Calculated properties

When the Y–F complex (Y_{Hf}–F_{O}) in HfZrO4 (Pc, No. 7) (polar orthorhombic phase, Hf and Zr in alternate (001) planes, charge -1, spin 1/2, on the O site with 1 Hf and 2 Zr at a mean 2.11 Å, about C1 symmetry, nucleus: F with 2 Zr at 2.18 to 2.23 Å and 1 Y at 2.32 Å, part of the defect, 2.18 Å from the atom with the most spin) is calculated with DD-PBE0 on HSE06 geometries (remark: this charge is never the stable one), the isotropic ¹⁹F hyperfine coupling a is -2.71 MHz, the axial ¹⁹F hyperfine coupling b (A∥ = a + 2b) is 7.37 MHz and the net spin on the atom (in its Voronoi cell) is 0.015 electrons.

When the Ge–F complex (Ge_{Y}–F_{O}) in cubic Y2O3 (charge -1, spin 1/2, on the Y site with 6 O at a mean 2.28 Å, about C1 symmetry, nucleus: F with 3 Y at 2.20 to 2.38 Å, part of the defect, 2.93 Å from the atom with the most spin) is calculated with r²SCAN on HSE06 geometries (remark: in a test radical the isotropic part was over 25% off the all-electron value), the isotropic ¹⁹F hyperfine coupling a is -33.8 MHz and the axial ¹⁹F hyperfine coupling b (A∥ = a + 2b) is -5.09 MHz.

We ran HSE06 on the N–F complex (N_{O}–F_{O}) in monoclinic ZrO2 (charge +1, spin 1/2, on the O site with 3 Zr at a mean 2.09 Å and the O site with 3 Zr at a mean 2.09 Å, about C1 symmetry, nucleus: F with 3 Zr at 2.17 to 2.35 Å, part of the defect, 2.6 Å from the atom with the most spin) (remark: this charge is never the stable one; in a test radical the isotropic part was over 25% off the all-electron value) and found that its isotropic ¹⁹F hyperfine coupling a is -7.38 MHz and its axial ¹⁹F hyperfine coupling b (A∥ = a + 2b) is -2.59 MHz.

We ran PBEsol on HSE06 geometries on the F–F complex (F_{N}–F_{N}) in wurtzite GaN (P6_3mc, No. 186) (charge +1, spin 1/2, about C1 symmetry, nucleus: F with 2 Ga at 1.88 to 2.11 Å, part of the defect, 2.91 Å from the atom with the most spin) (remark: this charge is never the stable one; in a test radical the isotropic part was over 25% off the all-electron value) and found that its isotropic ¹⁹F hyperfine coupling a is 72.0 MHz and its axial ¹⁹F hyperfine coupling b (A∥ = a + 2b) is 27.0 MHz.

When the Zn–F complex (Zn_{Al}–F_{O}) in alpha-Al2O3 (charge -1, spin 1/2, about C1 symmetry, nucleus: F with 2 Al at 1.75 to 2.10 Å and 1 Zn at 2.06 Å, part of the defect, 2.06 Å from the atom with the most spin) is calculated with PBEsol on HSE06 geometries (remark: this charge is never the stable one; in a test radical the isotropic part was over 25% off the all-electron value), the isotropic ¹⁹F hyperfine coupling a is 1735 MHz and the axial ¹⁹F hyperfine coupling b (A∥ = a + 2b) is 138 MHz.

When the Y–F complex (Y_{Hf}–F_{O}) in monoclinic HfO2 (charge -1, spin 1/2, on the O site with 3 Hf at a mean 2.08 Å, about C1 symmetry, nucleus: F with 2 Hf at 2.16 to 2.22 Å, 1 Y at 2.24 Å and 1 O at 2.47 Å, part of the defect, 2.16 Å from the atom with the most spin) is calculated with PBEsol on HSE06 geometries (remark: in a test radical the isotropic part was over 25% off the all-electron value), the isotropic ¹⁹F hyperfine coupling a is 9.60 MHz and the axial ¹⁹F hyperfine coupling b (A∥ = a + 2b) is 5.68 MHz.

When the complex formed by vanadium on the Si site and F on the C site in 4H-SiC (4H polytype, charge -1, spin 3/2, on the hexagonal site of Si and the quasi-cubic site of C, about Cs symmetry, nucleus: F with 1 Si at 1.62 Å and 1 V at 1.97 Å, part of the defect, 1.97 Å from the atom with the most spin) is calculated with PBEsol on HSE06 geometries (remark: in a test radical the isotropic part was over 25% off the all-electron value), the isotropic ¹⁹F hyperfine coupling a is 2.69 MHz and the axial ¹⁹F hyperfine coupling b (A∥ = a + 2b) is 22.5 MHz.

When the F–S complex (F_{i}–S_{O}) in alpha-quartz SiO2 (charge 0, spin 1/2, about C1 symmetry, nucleus: F with 1 Si at 1.60 Å, part of the defect, 4.23 Å from the atom with the most spin) is calculated with r²SCAN on HSE06 geometries (remark: in a test radical the isotropic part was over 25% off the all-electron value), the isotropic ¹⁹F hyperfine coupling a is 2.60 MHz and the axial ¹⁹F hyperfine coupling b (A∥ = a + 2b) is 2.66 MHz.

We ran HSE06 on the F–Ca complex (F_{O}–Ca_{Ga}) in monoclinic Ga2O3 (charge +1, spin 1/2, on the O site with 3 Ga at a mean 1.91 Å and the Ga site with 6 O at a mean 2.00 Å, about C1 symmetry, nucleus: F with 2 Ga at 1.90 to 2.18 Å and 1 Ca at 2.24 Å, part of the defect, 3.58 Å from the atom with the most spin) (remark: in a test radical the isotropic part was over 25% off the all-electron value) and found that its isotropic ¹⁹F hyperfine coupling a is -0.43 MHz and its axial ¹⁹F hyperfine coupling b (A∥ = a + 2b) is 1.26 MHz.

When the F–Al complex (F_{O}–Al_{Si}) in zircon-type HfSiO4 (charge -1, spin 1/2, about Cs symmetry, nucleus: F with 1 Al at 1.74 Å and 2 Hf at 2.23 to 2.35 Å, part of the defect, 2.23 Å from the atom with the most spin) is calculated with PBEsol on HSE06 geometries (remark: this charge is never the stable one; in a test radical the isotropic part was over 25% off the all-electron value), the isotropic ¹⁹F hyperfine coupling a is -12.0 MHz and the axial ¹⁹F hyperfine coupling b (A∥ = a + 2b) is 13.8 MHz.